According to r²SCAN+rVV10, a surface O atom (bonded to Si, and to Si of the adsorbate; 0.4 Å below the adsorbate-free surface's top heavy atom) beside the adsorbed product of the step O-H* + SiHCl3 → O-SiHCl2* + HCl on OH-terminated amorphous SiO2 (4.1 OH nm⁻²) (areal coverage of 0.69 per square nanometer) (remark: one small patch, and a learned potential made the glass; the surface is metastable, as it has a lower form; the product may have lower forms) has an interatomic distance between bonded O and Si atoms of 1.62 Å and a distance from surface O to the bonded Si atom of the adsorbate of 1.60 Å.